Calculated properties

initially clean Ir(100) after adsorption of 3.4 Cl atoms per nm², surface unit cell of 1.18 nm²
functional: r2SCAN+rVV10
remark: from a provisional projection
mean Cl-Ir ICOHP (added Cl bonded to 2 Ir): -2.52 eV
mean Cl-Ir bond order ICOBI (added Cl bonded to 2 Ir): 0.36